Computed values

Calculations on LaYB₁₂ (P4/mmm) with DFT-r2SCAN yield a wavelength (dip in reflectance) of 650 nm and a reflectance (dip in reflectance) of 5 %. With DFT-r2SCAN, we obtain for Ti₄MoCu (P4/mmm) a wavelength (dip in reflectance) of 390 nm and a reflectance (dip in reflectance) of 50 %. Calculations on TaVPt₆ (P4/mmm) with DFT-r2SCAN yield a wavelength (dip in reflectance) of 740 nm and a reflectance (dip in reflectance) of 54 %. With DFT-r2SCAN, we obtain for Ti₂PtCu₂AuZn₂ (P4̄m2) a wavelength (dip in reflectance) of 440 nm and a reflectance (dip in reflectance) of 40 %. With DFT-r2SCAN, we obtain for Sr3AlSi3 (C2/m) a wavelength (dip in reflectance) of 720 nm and a reflectance (dip in reflectance) of 39 %. Calculations on BaCu₈P₄ (I4/m) with DFT-r2SCAN yield a wavelength (dip in reflectance) of 580 nm and a reflectance (dip in reflectance) of 37 %. With DFT-r2SCAN, we obtain for TiS (P6̄m2) a wavelength (dip in reflectance) of 400 nm and a reflectance (dip in reflectance) of 39 %. With DFT-r2SCAN, we obtain for La₆CS₅ (C2/m) a wavelength (dip in reflectance) of 530 nm and a reflectance (dip in reflectance) of 13 %. Calculations on Sc₈GeTe₄Se₃ (R3̄m) with DFT-r2SCAN yield a wavelength (dip in reflectance) of 420 nm and a reflectance (dip in reflectance) of 26 %. With r²SCAN+rVV10, we obtain for TaSiSe (P4/nmm) a wavelength (dip in reflectance) of 540 nm and a reflectance (dip in reflectance) of 35 %. With DFT-r2SCAN, we obtain for FeCoRuAl (F4̄3m) a wavelength (dip in reflectance) of 440 nm and a reflectance (dip in reflectance) of 56 %. With DFT-r2SCAN, we obtain for SrYMg₂ (P4/mmm) a wavelength (dip in reflectance) of 540 nm and a reflectance (dip in reflectance) of 45 %. Calculations on Rh₂PdB₂ (Cc) with DFT-r2SCAN yield a wavelength (dip in reflectance) of 500 nm and a reflectance (dip in reflectance) of 39 %. With DFT-r2SCAN, we obtain for MgCu6Ge2 (P4/mmm) a wavelength (dip in reflectance) of 440 nm and a reflectance (dip in reflectance) of 54 %. With DFT-r2SCAN, we obtain for Cr₄ZnGaC₂ (P6̄m2) a wavelength (dip in reflectance) of 460 nm and a reflectance (dip in reflectance) of 41 %. Calculations on Sc₆Ru₅Au (Immm) with DFT-r2SCAN yield a wavelength (dip in reflectance) of 460 nm and a reflectance (dip in reflectance) of 38 %. With DFT-r2SCAN, we obtain for MgZnGa (P6̄m2) a wavelength (dip in reflectance) of 460 nm and a reflectance (dip in reflectance) of 60 %. With DFT-r2SCAN, we obtain for Li₈AuIn₂ (R3̄m) a wavelength (dip in reflectance) of 420 nm and a reflectance (dip in reflectance) of 20 %. With DFT-r2SCAN, we obtain for Mg2Ag4Zn3 (C2/m) a wavelength (dip in reflectance) of 550 nm and a reflectance (dip in reflectance) of 57 %. With DFT-r2SCAN, we obtain for BaSr2CaPt (P4/mmm) a wavelength (dip in reflectance) of 430 nm and a reflectance (dip in reflectance) of 26 %. Calculations on Ca₃Rh₂ (R3̄) with DFT-r2SCAN yield a wavelength (dip in reflectance) of 440 nm and a reflectance (dip in reflectance) of 45 %. With DFT-r2SCAN, we obtain for SrCaSi₃ (Cmcm) a wavelength (dip in reflectance) of 560 nm and a reflectance (dip in reflectance) of 22 %. Calculations on MnFe (Pmma) with DFT-r2SCAN yield a wavelength (dip in reflectance) of 690 nm and a reflectance (dip in reflectance) of 51 %. With DFT-r2SCAN, we obtain for La₃Si₄ (Immm) a wavelength (dip in reflectance) of 460 nm and a reflectance (dip in reflectance) of 36 %.